Computed values

Task: estimate the r²SCAN molecular dynamics result for the recoil ejection of HfF from the surface of hydroxylated m-HfO₂ (1̄11) with 2.3/nm² terminal OH and 2.3/nm² bridging OH, subsequently modified by replacing OH with F (4.6/nm²) (kick along the outward normal to the group HfF as a whole with ligands that it shared with its neighbours, which has 5 Hf-O, 1 Hf-F and 1 F-Hf bonds to the surface and whose Hf lies 1.19 Å below the highest atom, 1.31 nm² cell at 0 K, one trajectory after a recoil of 19.54 eV, the departing fragment being the kicked atoms with any ligands that hung on them, less any that have broken away) (remark: may be off, as the trajectory didn't conserve energy well).
Answer: rise of the departing fragment (at 147.75 fs) 3.50 Å, rise of the departing fragment (at 201.37 fs) 4.02 Å and rise of the departing fragment (at 270 fs) 4.50 Å

Q: What does r²SCAN molecular dynamics give for the recoil ejection of MoO from the surface of O-substituted monolayer MoS₂ (2.9 O per nm² on S sites) (kick along the outward normal to the group MoO as a whole with ligands that it shared with its neighbours, which has 4 Mo-S, 1 Mo-O and 2 O-Mo bonds to the surface and whose Mo lies 1.66 Å below the highest atom, 1.40 nm² cell at 0 K, one trajectory after a recoil of 19.29 eV, the departing fragment being the kicked atoms with any ligands that hung on them, less any that have broken away)?
A: The rise of the departing fragment (at 9.31 fs) is 0.52 Å, the rise of the departing fragment (at 20.25 fs) is 1.03 Å, the rise of the departing fragment (at 32.72 fs) is 1.51 Å, the rise of the departing fragment (at 46.12 fs) is 2.01 Å, the rise of the departing fragment (at 60.26 fs) is 2.52 Å and the rise of the departing fragment (at 75.11 fs) is 3.00 Å.

Task: estimate the r²SCAN molecular dynamics result for the recoil ejection of GaCl from the surface of GaN(0001) with 0.75 ML Cl (three per four top-layer Ga atoms) (kick along the outward normal to the group GaCl as a whole with ligands that it shared with its neighbours, which has 3 Ga-N, 1 Ga-Cl and 1 Cl-Ga bonds to the surface and whose Ga lies 2.12 Å below the highest atom, 1.05 nm² cell at 0 K, one trajectory after a recoil of 8.724 eV, the departing fragment being the kicked atoms with any ligands that hung on them, less any that have broken away) (remark: may be off, as the trajectory didn't conserve energy well).
Answer: rise of the departing fragment (at 14.48 fs) 0.56 Å, rise of the departing fragment (at 30.21 fs) 1.07 Å, rise of the departing fragment (at 49.86 fs) 1.56 Å, rise of the departing fragment (at 75.12 fs) 2.04 Å, rise of the departing fragment (at 106 fs) 2.50 Å and rise of the departing fragment (at 148.1 fs) 3.02 Å

Task: estimate the r²SCAN molecular dynamics result for the recoil ejection of GaF from the surface of initially bare amorphous InGaZnO₄, with O replaced by 2 F at 0.9 per nm² (kick along the outward normal to the group GaF as a whole with ligands that it shared with its neighbours, which has 3 Ga-O, 1 Ga-F and 1 F-In bonds to the surface and whose Ga lies 1.48 Å below the highest atom, 1.16 nm² cell at 0 K, one trajectory after a recoil of 17.18 eV, the departing fragment being the kicked atoms with any ligands that hung on them, less any that have broken away) (remark: a learned potential made the glass).
Answer: rise of the departing fragment (at 82.48 fs) 3.52 Å, rise of the departing fragment (at 103.62 fs) 4.03 Å, rise of the departing fragment (at 126.56 fs) 4.52 Å, rise of the departing fragment (at 158.11 fs) 5.05 Å, rise of the departing fragment (at 191.11 fs) 5.53 Å and rise of the departing fragment (at 224.11 fs) 6.02 Å